Computed values

Ba$_{2}$CaSi$_{2}$O$_{6}$ (R$\bar{3}$m)
functional: r2SCAN
mean Bader charge (Ba): 1.63 e
mean Bader charge (Ca): 1.60 e
mean Bader charge (Si): 2.45 e
mean Bader charge (O): -1.63 e

Zr3Pt3Zn2Al (Amm2)
functional: r2SCAN
states at the Fermi level: 0.54 per eV per atom

Ba$_{2}$Zn$_{2}$Ge (C2/m)
functional: r2SCAN
shear modulus: 17.8 GPa
Young's modulus: 44.6 GPa
Poisson ratio: 0.25
density: 5.12 g/cm³
hydrostatic bulk modulus: 29.4 GPa
universal anisotropy index: 0.29

RbWO(P2O7) (P21/c)
functional: r2SCAN+U
electron density of states mass: 5.2 m_e
effective density of conduction states at 300 K: 3e+20 per cm³
distance to the next conduction band of its spin: 0.00 eV
distance to the conduction bottom of the other spin: 0.44 eV
hole mass: 5.3 m_e
hole density of states mass: 6.9 m_e

W$_{2}$Ru$_{3}$Ir$_{3}$ (Pm)
functional: r2SCAN
formation energy: -0.30 eV per atom

BaCd$_{11}$ (I4$_{1}$/amd)
functional: r2SCAN
resistivity times mean free path along worst axis: 36.1 ×10⁻¹⁶ Ω m²

C$_{19}$H$_{12}$ClN$_{3}$O (P$\bar{1}$)
functional: r2SCAN+rVV10 shifted to the HSE06 gap
onset of direct absorption at 1 per μm: 3.06 eV
computed onset above band gap: 0.28 eV
onset of direct absorption at 10 per μm: 3.12 eV
direct absorption at 589 nm: 0.00 per μm
efficiency of an ideal solar cell 0.5 μm thick by direct absorption: 3.5 %

Y2S6O21 (P-1)
functional: r2SCAN
r2SCAN gap without the coupling: 6.08 eV

Y3SiS2 (P-3m1)
functional: r2SCAN
permittivity at 633 nm (ε1): 1.9
permittivity at 633 nm (ε2): 9.6

Ir2ZnSi (Fm-3m)
functional: r2SCAN
permittivity at 633 nm (ε1): 3.4
permittivity at 633 nm (ε2): 17

Nb5MoMn4 (P4/mmm)
functional: r2SCAN
interband ε2 (0.5 eV): 30
interband ε2 (0.75 eV): 22
interband ε2 (1 eV): 27
interband ε2 (1.25 eV): 36
interband ε2 (1.5 eV): 45
interband ε2 (2 eV): 42

AgMo6Se6 (C2/m)
functional: r2SCAN+rVV10
field gradient Vzz (Ag): -6.69 ×10²¹ V/m²
field gradient's asymmetry (Ag): 0.37